| compound | symmetry | method | result |
|---|---|---|---|
| TiRuPt | No. 38 | DFT (r2SCAN) | states at Fermi level with spin-orbit coupling 0.72 per eV per atom; cohesive energy with spin-orbit coupling 6.02 eV/atom |
| CaNiSn3 | I4mm | DFT (r2SCAN) | states at Fermi level with spin-orbit coupling 0.31 per eV per atom |
| Ta2MoTe2S4 | P3m1 | r2SCAN+rVV10 | states at Fermi level with spin-orbit coupling 0.57 per eV per atom |
| Hf$_{2}$RhAg$_{3}$ | No. 99 | DFT (r2SCAN) | states at Fermi level with spin-orbit coupling 0.39 per eV per atom |
| Sc$_{6}$BTe$_{5}$ | No. 12 | DFT (r2SCAN) | states at Fermi level with spin-orbit coupling 0.23 per eV per atom |
| Ba$_{2}$Ir$_{12}$Si$_{7}$ | No. 174 | DFT (r2SCAN) | states at Fermi level with spin-orbit coupling 0.45 per eV per atom |
| HfCoSi$_{3}$ | No. 65 | DFT (r2SCAN) | states at Fermi level with spin-orbit coupling 0.26 per eV per atom; cohesive energy with spin-orbit coupling 5.47 eV/atom |
| La$_{2}$MnIr$_{4}$Ga$_{3}$ | No. 115 | DFT (r2SCAN) | states at Fermi level with spin-orbit coupling 0.41 per eV per atom |
| Sr$_{2}$MgSbO$_{6}$ | No. 148 | DFT (r2SCAN) | states at Fermi level with spin-orbit coupling 0.43 per eV per atom |
| Ba$_{2}$Zn$_{4}$Ge$_{3}$Bi | No. 115 | DFT (r2SCAN) | states at Fermi level with spin-orbit coupling 0.19 per eV per atom |
| BaAuIn$_{2}$Ge | No. 107 | DFT (r2SCAN) | states at Fermi level with spin-orbit coupling 0.28 per eV per atom |
| YAm$_{3}$N$_{4}$ | No. 65 | DFT (r2SCAN) | states at Fermi level with spin-orbit coupling 0.90 per eV per atom |
| BiPt2O4 | I41/a | DFT (r2SCAN) | states at Fermi level with spin-orbit coupling 0.31 per eV per atom |
| Cd$_{4}$PoSe$_{3}$ | No. 25 | r2SCAN+rVV10 | states at Fermi level with spin-orbit coupling 0.007 per eV per atom |
| Zr11Sb18 | I-42d | DFT (r2SCAN) | states at Fermi level with spin-orbit coupling 0.30 per eV per atom |
| Ta2Mn3Fe | R-3m | DFT (r2SCAN) | states at Fermi level with spin-orbit coupling 0.90 per eV per atom; cohesive energy with spin-orbit coupling 4.96 eV/atom |
| Cu$_{4}$AuAl | No. 12 | DFT (r2SCAN) | states at Fermi level with spin-orbit coupling 0.30 per eV per atom |
| Fe$_{2}$TaSn | No. 225 | DFT (r2SCAN) | states at Fermi level with spin-orbit coupling 0.31 per eV per atom |
| ScInSn$_{2}$ | No. 123 | DFT (r2SCAN) | states at Fermi level with spin-orbit coupling 0.45 per eV per atom |
| ZrTiSn | No. 129 | DFT (r2SCAN) | states at Fermi level with spin-orbit coupling 0.54 per eV per atom |
| Y4PtIn3 | P4/mmm | DFT (r2SCAN) | states at Fermi level with spin-orbit coupling 0.52 per eV per atom |
| Y$_{2}$Au$_{3}$Zn | No. 69 | DFT (r2SCAN) | states at Fermi level with spin-orbit coupling 0.62 per eV per atom |
| VIr | Cmmm | DFT (r2SCAN) | states at Fermi level with spin-orbit coupling 0.41 per eV per atom; cohesive energy with spin-orbit coupling 6.09 eV/atom |
| PdCu$_{2}$Au | No. 139 | DFT (r2SCAN) | states at Fermi level with spin-orbit coupling 0.25 per eV per atom |